Computed values

With r²SCAN on r²SCAN+rVV10 geometries, we obtain for a surface Mo atom (bonded to 10 Mo, and to 2 C and W of the adsorbate; 0.1 Å above the adsorbate-free surface's top heavy atom) beside the adsorbed product of the step W(CO)6 → W(CO)5* + CO* on pristine Mo(110) (adsorbed at an areal density of 0.89/nm²) (remark: the product may have lower forms) a Bader effective charge of molybdenum in the ground state of 0.48 e and a q_Bader(Mo) with the core hole (hole charge included) of -0.01 e.